1. RbPaCl5 in C2/c: r2SCAN+rVV10 ΔHf -2.28 eV/atom
2. LaY2Sn in Cmcm: r2SCAN meta-GGA DOS at EF 0.80 per eV per atom